Formula, Symmetry, Functional, Remark, Result
CsNi₄P₃, P4/mmm, DFT (r2SCAN), -, bulk modulus 73 GPa
Ba₃₁O₃₀(OH)Br, Cm, PBE0, -, mass density 5.86 g/cm3; E_hull (compound itself excluded from the hull) 26 meV/atom
GdYFeSc3O6(O2)3, P1, DFT (r2SCAN), -, mass density 5.15 g/cm3; E_hull (compound itself excluded from the hull) 135 meV/atom; cohesive energy 6.05 eV per atom
Rb₄CdW₂O₆F₆ (0001), R-3m, r2SCAN+rVV10, -, surface energy 0.18 J m-2
HfPt₅Sn, P4/mmm, DFT (LDA), -, V/N 16.9 A^3/atom
CsTb₃Cu₈Ge₈, P4/mmm, DFT (r2SCAN), -, bulk modulus 66 GPa
Mo3B2S9, P-62m, r2SCAN+rVV10, -, net magnetization 0.00 μB per atom
ordered Mg₀.₅Zn₀.₅S, R3m, hybrid DFT (HSE06), -, formation energy per atom -1.26 eV per atom
BeAl₂SiN₄, Pc, DD-r2SCANH, -, calculated bandgap 7.48 eV
(NH₄)₆Rb₃TlMg₉RuF₃₀ (01-1), P1, DFT (r2SCAN), perhaps lowered by a distortion, surface energy 0.70 J m-2
Hg2Cd, P63/mmc, r2SCAN+rVV10, -, V/N 23.0 A^3/atom
Be₆BPO₄N₄, P-42m, r2SCAN+rVV10, -, V/N 7.0 A^3/atom